Simulation summary

Indium replacing silicon (InSi) in kalsilite AlKSiO4 (P31c) (1 out of 6) was studied in DFT-r2SCAN, where its net spin moment of the cell equals 1.001 μB and its largest spin moment on one atom equals 0.142 μB.

Within DFT-PBE, molybdenum replacing tantalum (MoTa) in NbTaK2O6 (Fm-3m) (1 out of 4) (remark: doubtful) is found to have a net spin moment of the cell of 0.327 μB and a largest spin moment on one atom of 0.173 μB.